DFT (r2SCAN) gives PtGa3 (space group Cmcm) a magnetic moment per atom of 0.0 μ_B/atom.
rev-vdW-DF2 gives Br2 N1 Sc2 (space group R-3m) a magnetic moment per atom of 0.0 μ_B/atom.
r2SCAN+rVV10 predicts that Cd1 K1 Lu1 Te3 (space group Cmcm) has a magnetic moment per atom of 0.0 μ_B/atom.
r2SCAN+rVV10 gives Bi1 N1 Ra3 (space group Pm-3m) a magnetic moment per atom of 0.0 μ_B/atom.
DFT (r2SCAN) gives Cu1 Ru1 S4 Ta2 (space group P-1) a magnetic moment per atom of 0.0 μ_B/atom.
r2SCAN+rVV10 gives Ba1 S3 Th1 (space group Pnma) a magnetic moment per atom of 0.0 μ_B/atom.
vdW-DF-cx predicts that I1 Rh1 Te1 (space group P-3m1) has a magnetic moment per atom of 0.0 μ_B/atom.
DFT (r2SCAN) predicts that Au2 P2 Tl1 (space group Cmcm) has a magnetic moment per atom of 0.0 μ_B/atom.